Within r²SCAN+rVV10, vanadium platinum telluride (VPtTe$_4$) [P2/m] is found to have a magnetic moment per atom of 0.30 μB per atom.
Within PET-OMAD-S (machine-learned potential), Si$_5$GeN$_8$ [Cc] (+2.25% shear, axes [001] and [010]) is found to have a strain energy per atom of 1.920 meV atom⁻¹ and a τ$_{shear}$ of 2.545 GPa.
Within PET-MAD-S 1.6 (machine-learned potential), Sn$_3$S$_2$Se [P$\bar{3}$m1] is found to have a mean atomic volume of 25.6 Å^3/atom.
Within SevenNet-0 (machine-learned potential), MgCd$_2$S$_2$Se [P3m1] is found to have an E$_f$ of -0.87 eV/atom.
Within PBEsol, strontium hafnium titanium oxide (Sr$_3$HfTi$_2$O$_9$) [P$\bar{3}$m1] (+3% (0001) biaxial strain) is found to have a strain energy per atom of 22.46 meV atom⁻¹ and a mean in-plane normal stress in the tension-positive convention of 9.597 GPa.
Within HSE06, La$_2$SbF$_2$Cl [P4mm] (in the unit cell of La$_2$AsF$_2$Cl) is found to have a computed energy band gap of 0.49 eV.
Within r²SCAN, Co$_8$GeSi$_3$ [Pm] is found to have a near-Fermi-level density of states (DOS, window half-width ≈ 0.4 eV) of 0.630 states/eV per atom, a spin polarisation near the Fermi level of -35.52 % and a largest single-site spin moment (m$_{max}$) of 1.114 Bohr magnetons.
A sheet of Bi4Sb2S9 was studied in PBE, where its electron affinity equals 5.58 eV.
Within PBEsol, MnGe$_3$SSe$_3$ [R3m] (remark: doubtful: the gap is so narrow that the bands may be inverted) is found to have a CBM effective mass of 0.14 m₀.
Within PET-OMat-S (machine-learned potential), InAlPAs [R3m] is found to have a mean atomic volume of 24.9 Å^3/atom.
Within PBEsol, hafnium titanium nitride (Hf$_4$TiN$_5$) [C2/m] (+3% shear, axes [010] and [001]) is found to have a near-Fermi-level density of states (DOS, window half-width ≈ 0.2 eV) of 0.350 states/eV per atom, a strain energy per atom of 6.627 meV atom⁻¹ and a τ$_{shear}$ of 6.418 GPa.
Within PBE, lithium copper silver oxide (LiCuAg$_6$O$_4$) [C2] (+2% biaxial (010) strain at constant perpendicular cell length) (remark: doubtful: the cells may differ in a second way, such as a distortion that only some of them made, so their differences needn't come from the stated change) is found to have a strain energy per atom of 4.900 meV atom⁻¹ and a mean in-plane normal stress in the tension-positive convention of 3.109 GPa.
Within HSE06, an ultrathin sheet of cobalt chloride (CoCl$_2$) is found to have a computed energy band gap of 4.13 eV.
PbNbAsO$_6$ [P312] was studied in r²SCAN, where its frequency of the lowest Γ-point optical mode (negative values denote imaginary frequencies) equals -43.27 cm^-1.
Within GLLB-SC, an ultrathin sheet of tungsten molybdenum selenide (WMoSe$_4$) (remark: doubtful) is found to have a CBM effective mass of 0.47 m₀.
Within r²SCAN, copper gold antimonide (Cu$_2$AuSb) [F$\bar{4}$3m] is found to have a density of 11.09 g cm⁻³, a mean nearest-neighbor separation of 2.789 angstrom, a lattice parameter a of 6.440 angstrom and a mean distance d$_{avg}$ of the 8 nearest atoms from the Cu site of 2.789 angstrom.